First-principles data

Task: estimate the LDA result for a neutral hafnium vacancy (site 1 of 2) in orthorhombic TiHf2NbO8 (#47) (36-atom simulation cell).
Answer: mean outward shift of the defect site's first shell of neighbours 0.180 Å and largest shift of a host atom 0.236 Å

Q: What does MACE-MPA-0 (machine-learned potential) give for monoclinic Pd3Pt2NiSi2Ge (#6)?
A: The shear modulus (Hill average) is 45.83 GPa, the Young's modulus (Hill average) is 126.4 GPa, the highest zone-centre vibration of the computed cell is 348.9 cm⁻¹, the energy of mixing from Pd3Pt2NiGe3 and Pd3Pt2NiSi3 in the Pm structure is -11.78 meV/atom, the Poisson's ratio (Hill average) is 0.379 and the longitudinal speed of sound in a polycrystal is 4.511 km/s.

Q: What does PBEsol give for the (11-20) facet of rhombohedral InAlAsSb (#160) (4.4 Å thick film) (remark: doubtful: it includes the strain energy of another functional's geometry)?
A: The surface energy is 0.48 J/m2.

Q: What does rev-vdW-DF2 give for monoclinic MnP2GeSe6 (#5)?
A: The volume is 24.4 Å³/atom.

Task: estimate the LDA result for a neutral cobalt vacancy in full-Heusler MnCo2Si (32-atom host supercell, chemical potentials taken from the elemental phases).
Answer: defect formation energy 0.88 eV

Task: estimate the WC result for a bismuth-on-tungsten substitution in a sheet of WSeTe (1 of 12 replaced).
Answer: ionization energy 4.85 eV

Task: estimate the PBE result for orthorhombic SnSi2Ge3 (#22).
Answer: volume 24.3 Å³/atom

Experimentally, SnSe2 (P-3m1) has an electron affinity of 5.18 eV (n-type).
Task: estimate the r2SCAN+rVV10 result for a sheet of 1T-SnSe2 (P-3m1) (1 layer).
Answer: electron affinity 5.28 eV